First-principles data

tetragonal In2GaBAs4 (space group I-4, no. 82); AM05; mean electron effective mass 0.04 electron masses
monoclinic Ca2BiTaO6 (space group P2_1/c, no. 14); PBE; mean electron effective mass 0.57 electron masses
14H-SiC (space group P3m1); GFN1-xTB (tight binding); mean electron effective mass 0.64 electron masses [experiment: SiC (alpha, wurtzite, P63mc): electron mass 0.6 m_e (300 K)]
monoclinic Sr2HfTiO6 (space group C2/m, no. 12), on the lattice of Sr2HfSnO6; optB88-vdW; mean electron effective mass 0.78 electron masses
Ge2PBr, 2D sheet, +1% biaxial strain in its plane; PBEsol; mean electron effective mass 0.17 electron masses
cubic K3MoI6 (space group Fm-3m, no. 225); r2SCAN; mean electron effective mass 0.59 electron masses
monoclinic ZnSiSe3 (space group Cm, no. 8), at 2 GPa; optB88-vdW; mean electron effective mass 0.91 electron masses
InGa5N6 (space group R3); rev-vdW-DF2; mean electron effective mass 0.11 electron masses
MgPb2S3 (space group Pmn21); LDA; mean electron effective mass 0.22 electron masses
trigonal Te, +1% biaxial strain in the (0001) plane; r2SCAN; mean electron effective mass 0.11 electron masses [experiment: unstrained Te (P3121): electron mass 0.08 m_e (density-of-states)]
hexagonal BN; r2SCAN; mean electron effective mass 0.55 electron masses
Ga5Al3Se8 (space group P3m1), +2% biaxial strain in the (0001) plane, other dimensions held; r²SCAN+D3(BJ); mean electron effective mass 0.55 electron masses
trigonal La2NAs (space group P3m1, no. 156); LDA; mean electron effective mass 0.32 electron masses
rhombohedral InGaZnO4 (space group R3m, no. 160), +1.6% biaxial strain in the (0001) plane; PBE+D3; mean electron effective mass 0.18 electron masses [experiment: unstrained InGaZnO4 (amorphous): electron mass 0.34 m_e]
Ca4NSbBr2 (space group I-4m2); PBEsol; mean electron effective mass 0.42 electron masses
trigonal InAlP2 (space group P3m1, no. 156); PBE (remark: doubtful); mean electron effective mass 0.14 electron masses